First-principles data

Pb6Te3Se2S [Pmm2]
functional: GAM
mean electron effective mass: 0.20 electron masses

CrB-type NbB [Cmcm], Ir_Nb defect, substituted fraction x = 1/14
functional: PET-OMat-S (machine-learned potential)
substitution energy: 1.70 eV